Within ωB97X-D3(BJ), the gas-phase ligand-exchange reaction AlF$_{3}$ + GeH$_{4}$ → AlHF$_{2}$ + GeH$_{3}$F is found to have an interatomic distance R(Al-H) of the newly created bond in the first product of 1.56 angstrom, a Mayer bond order of the new Al-H bond in the first product of 0.97, a first product's Hirshfeld charge on aluminum of 0.72 e, a newly formed Ge–F bond distance in product 2 of 1.75 angstrom, a MBO of the newly formed Ge–F bond in product 2 of 0.92 and a Ge Hirshfeld charge (product 2) of 0.41 e.
the gas-phase ligand-exchange reaction Al(CH$_{3}$)$_{2}$Cl + SiH(CH$_{3}$)$_{3}$ → AlH(CH$_{3}$)$_{2}$ + SiCl(CH$_{3}$)$_{3}$ was studied in ωB97X-D3(BJ), where its interatomic distance R(Al-H) of the newly created bond in the first product equals 1.59 angstrom, its Mayer bond order of the new Al-H bond in the first product equals 0.94, its first product's Hirshfeld charge on aluminum equals 0.55 e, its newly formed Si–Cl bond distance in product 2 equals 2.08 angstrom, its MBO of the newly formed Si–Cl bond in product 2 equals 1.09 and its Si Hirshfeld charge (product 2) equals 0.39 e.